DFT results

Compound; System; Functional; Remark; Result
amorphous SiO2 with 4.1 OH/nm²; "ZrCl4 adsorbed on a full inhibitor layer of (dimethylamino)trimethylsilane (bound by SiMe3(NMe2) + H* → SiC3H9* + C2H7N; 2.8 per nm²), less one molecule per cell,, supercell area of 1.45 nm²"; rev-vdW-DF2//r2SCAN+rVV10; "not checked against measurements; one patch of a glass that a learned potential made; the slab has a lower form"; molecular ΔE_ads (negative for binding) -0.71 eV
β-Si3N4; Sb-for-Si substitution; DD-RSH-CAM; -; "distance between Sb and its nearest neighbor N in the -3 charge state 2.09 angstrom; Sb off-site displacement, q = -3 1.96 angstrom; distance between Sb and its nearest neighbor N in the -5 charge state 2.16 angstrom; Sb off-site displacement, q = -5 2.10 angstrom"